DFT results

a (10-11)-oriented Ce2SeF4 surface (space group R-3m, no. 166) (film thickness 3.5 Å) was studied in DFT (PBEsol), where its largest local magnetic moment (spin contribution) equals 0.851 Bohr magnetons.

Within DFT-LDA, the neutral V(Cs) defect (next to 2 Br and 4 Cl) in Cs4Cl3Br (space group Pm-3m, no. 221) (cell size N_atoms = 32) is found to have a largest local magnetic moment (spin contribution) of 0.159 Bohr magnetons.

Within r2SCAN+rVV10, MnCO3 (space group P2/c) (remark: not the ground state) is found to have a largest local magnetic moment (spin contribution) of 4.405 Bohr magnetons. In the lab, MnCO3 (calcite, R-3c) shows an ordered moment of 5 μB (for Mn).

Within DFT (r2SCAN), the neutral V(Te) defect (site 3 of 4) in Ga4InTe7 (space group Pmn2_1, no. 31) (cell size N_atoms = 24) is found to have a largest local magnetic moment (spin contribution) of 0.239 Bohr magnetons.

Within hybrid DFT (HSE06), a (001) film of Ba4PtP (about 10 Å thick (on the ordered crystal's own axes), with Rh for the outermost Pt) is found to have a largest local magnetic moment (spin contribution) of 0.021 Bohr magnetons.

Within hybrid DFT (HSE06), CoRbF3 (space group P4/mmm, no. 123) is found to have a largest local magnetic moment (spin contribution) of 2.781 Bohr magnetons. Measurements on CoRbF3 (phase not stated) find an ordered moment of 3 μB (for Co, 4.2 K).

Na substituting for Sn in Ruddlesden-Popper Ba2SnO4 (space group I4/mmm) (1 in 5) was studied in r2SCAN+D3(BJ)-ATM (remark: doubtful: differences from other cells or methods may come from unequal k-meshes, smearings or other settings), where its largest local magnetic moment (spin contribution) equals 0.733 Bohr magnetons.

corundum V2O3 was studied in hybrid DFT (HSE06), where its largest local magnetic moment (spin contribution) equals 1.639 Bohr magnetons. As measured, V2O3 (R-3c) has an ordered moment of 1.2 μB (for V).

The (010) surface of KMnCl3 (space group P21/m) (7.8 Å film) was studied in EV93 (remark: not the ground state), where its largest local magnetic moment (spin contribution) equals 4.472 Bohr magnetons.

Within DFT (r2SCAN), the neutral V(F) defect (site 3 of 3) in Ag2PdF5 (space group P-1, no. 2) (cell size N_atoms = 32) is found to have a largest local magnetic moment (spin contribution) of 0.699 Bohr magnetons.

The F(Si) defect (site 1 of 3) in orthorhombic BaSi2 (with 3.12% fluorine) was studied in hybrid DFT (HSE06) (remark: doubtful: the result may have an error that comes from the set-up or the analysis), where its largest local magnetic moment (spin contribution) equals 0.119 Bohr magnetons.

Within DFT (r2SCAN), MgLa2VO6 (space group R-3) is found to have a largest local magnetic moment (spin contribution) of 0.832 Bohr magnetons.

Within DFT (r2SCAN), a (101)-oriented CoCdOS surface (space group P4/nmm, no. 129) (film thickness 10.2 Å) is found to have a largest local magnetic moment (spin contribution) of 2.562 Bohr magnetons.

Within hybrid DFT (HSE06), a slab model of the (11-20) surface of ReCsCl6 (thickness ≈ 14 Å, indices referred to the ordered cell, Br substituted for the outermost Cl) is found to have a largest local magnetic moment (spin contribution) of 1.372 Bohr magnetons.

Within HISS, the (11-20) surface of InNiO3 (space group R3c) (7.8 Å film) is found to have a largest local magnetic moment (spin contribution) of 1.117 Bohr magnetons.

The Ag(Rh) defect (site 4 of 5) in Co7Rh5 (space group P3m1, no. 156) (with 6.67% silver) was studied in HISS, where its largest local magnetic moment (spin contribution) equals 2.316 Bohr magnetons.

Within r2SCAN+rVV10, a (001)-oriented VCsSe2 surface (space group C2/c, no. 15) (film thickness 8.0 Å) is found to have a largest local magnetic moment (spin contribution) of 1.944 Bohr magnetons.

a (100)-oriented Ta2CuO6 surface (space group Imm2, no. 44) (film thickness 11.3 Å) was studied in DFT (PBEsol), where its largest local magnetic moment (spin contribution) equals 0.560 Bohr magnetons.

VZnO3 (space group P-1, no. 2) was studied in r2SCAN+rVV10, where its largest local magnetic moment (spin contribution) equals 0.791 Bohr magnetons.

a (010)-oriented Cu7Co surface (space group P2_1/m, no. 11) (film thickness 6.2 Å) was studied in DFT (r2SCAN) (remark: doubtful: the result may have an error that comes from the set-up or the analysis), where its largest local magnetic moment (spin contribution) equals 2.029 Bohr magnetons.

Within DFT (r2SCAN), the (001) surface of DyAgTe2 (space group P-421m) (4.7 Å film) (remark: doubtful: the cell isn't fully relaxed) is found to have a largest local magnetic moment (spin contribution) of 4.904 Bohr magnetons.

Within r2SCAN+rVV10, NiIrSr2O6 (space group I4/m, no. 87) is found to have a largest local magnetic moment (spin contribution) of 1.774 Bohr magnetons.

Within DFT (PBEsol), RuLaCa2O6 (space group R-3, no. 148) is found to have a largest local magnetic moment (spin contribution) of 1.961 Bohr magnetons.

1T-VTe2 (space group P-3m1, no. 164) was studied in HISS, where its largest local magnetic moment (spin contribution) equals 1.999 Bohr magnetons.